First-principles data

| Crystal | Space group | Theory | Refractive index for light polarised along the slowest principal axis | Mean Born effective charge Z* of bismuth [e] |
|---|---|---|---|---|
| demicheleite-(I) (bismuth thioiodide) | Pnma | derived from perturbation theory for the dielectric response (r2SCAN) | 3.28 | 4.39 |